InGaZnO4:W (R3m) at a doping concentration of 7.7×10²⁰ cm⁻³ (6.25% of Zn replaced) (crystal with Ga and Zn in separate layers, periodic array of neutral dopants, at the undoped r2SCAN lattice, site symmetry 3m, no spin-orbit coupling) was studied in TASK on r2SCAN geometries (remark: the same calculation in HSE06 missed its lab check), where its conductivity effective mass along c (pristine host, rigid-band model, same electron density) equals 0.655 m_0 and its conductivity effective mass perpendicular to c (pristine host, rigid-band model, same electron density) equals 0.456 m_0. The point defect Mn_i in rhombohedral Bi2Te3 was studied in r2SCAN+rVV10 (remark: a lower state may be missing), where its number of unpaired electrons in the +2 charge state equals 5 and its Mn site-projected magnetic moment inside the PAW augmentation sphere, defect charge +2 equals 4.32 Bohr magnetons. Within HSE06, free-standing GaSe monolayer with Pb at the Ga site is found to have a maximum stable charge state of 1 e and a minimum stable charge state of -1 e. Within RPBE//rev-vdW-DF2, SiHI3* → SiHI2* + I* on the Ni-terminated (100) surface of δ-Ni2Si (b < a < c setting) with 2.9 PF3/nm² preadsorbed (1.05 nm² cell) (remark: the layer rearranges into a higher form than its reference, and a lower one may exist; an adsorbate has partly split; an adsorbed state may be short-lived) is found to have a forward activation barrier from the adsorbed reactant of 0.25 eV. Within transition-state theory with Eckart tunneling on CCSD(T)//ωB97X-D3(BJ), the gas-phase formation of GeH3Cl and BH2Cl from GeH2Cl2 and BH3 via ligand exchange (remark: not checked against measurements; its basis overbinds saddles with such heavy atoms, so the barrier is probably too low) is found to have a log10 of the bimolecular rate constant in cm³/(molecule·s) at 100 °C (high-pressure limit) of -19.4, a log10 of the bimolecular rate constant in cm³/(molecule·s) at 200 °C (high-pressure limit) of -18.0, a log10 of the bimolecular rate constant in cm³/(molecule·s) at 300 °C (high-pressure limit) of -17.2 and a log10 of the bimolecular rate constant in cm³/(molecule·s) at 400 °C (high-pressure limit) of -16.5. the reaction cyclo[CH(Si)CHCHCHCH]* → (Cp)* + Si* on Ni/Si-terminated NiSi(010) (axes b < a < c) was studied in harmonic transition-state theory on optB88-vdW//rev-vdW-DF2 (remark: the same calculation in rev-vdW-DF2 missed its lab check on barriers), where its base-10 logarithm of the forward reaction rate constant in s⁻¹ at 200 °C equals 9.0, its base-10 logarithm of the forward reaction rate constant in s⁻¹ at 300 °C equals 9.9, its base-10 logarithm of the forward reaction rate constant in s⁻¹ at 400 °C equals 10.4 and its common logarithm of the rate constant of the back reaction in s⁻¹ per site, at 300 °C and unit coverages equals 7.3. Within LAK on r2SCAN geometries, a Ga atom (bonded to 4 O; 3.89 Å from the defect) at an O vacancy (charge 0; the missing O was bonded to 1 In, 1 Ga and 2 Zn; nearest metals In at 1.7 Å, Zn at 1.9 Å, Zn at 2.2 Å, Ga at 2.6 Å and In at 3.6 Å) in a-In–Ga–Zn–O with cation ratio In:Ga:Zn = 3:2:1 (remark: such values missed their lab check; a learned potential made the glass; includes a lasting rearrangement of the glass) is found to have a gallium-71 quadrupolar coupling C_Q of 13.2 MHz. The etch step HBr(g) → Br (on 1 Al) + H (on 1 O) (HBr splitting its H-Br bond, starting over Al and O) on alpha-Al2O3(1-102) bearing 4.1 terminal OH/nm² and 4.1 bridging OH/nm² (1.22 nm² cell) was studied in r2SCAN+rVV10 (remark: not checked against measurements; no saddle was found), where its activation energy Ea referenced to the path's starting point equals 0.00 eV.